Crystal  Space group  Method  Plasma frequency [eV]  Rms Fermi velocity [×10⁵ m/s]  Resistivity times mean free path [×10⁻¹⁶ Ω m²]  Lowest plasma frequency [eV]  Highest plasma frequency [eV]  Resistivity times mean free path along best axis [×10⁻¹⁶ Ω m²]
TaRu6Ga5  Cmmm  DFT-r2SCAN  4.45  3.90  11.7  3.97  4.82  10.6